{"compound": "aqueous-phase [In(C6H15NO3)(H2O)3]3+", "system": "capped octahedral, singlet, ligand bound by 3 alcohol OH and 1 amine N, protonated at coordinated alcohol O ×3; ligand, in any protonation state: triethanolamine", "method": "B3LYP-D4/C-PCM with 12 explicit outer waters", "mean bond length from In to the ligand's alcohol OH [Å]": 2.251, "average distance from indium to the coordinated amino nitrogen [Å]": 2.416, "⟨r(In–OH2)⟩ [Å]": 2.234, "no. of H-bonds donated to outer H₂O": 9, "count of accepted hydrogen bonds from outer-sphere water": 1}